We ran HSE06 on an O vacancy with 2 N in place of 2 O beside it near the interface of orthorhombic Hf0.5Zr0.5O2(100) on amorphous SiO2 (in o-Hf₀.₅Zr₀.₅O₂, 0.3 Å away from interface 1) (remark: one site in one model; a metastable level; the defect moves or rebonds away from this site; includes a wider rearrangement of the stack; this method missed its lab check) and found that its Et − EV (+2/+1, o-Hf₀.₅Zr₀.₅O₂) is 1.90 eV and its Et − EV (+1/0, o-Hf₀.₅Zr₀.₅O₂) is 1.68 eV.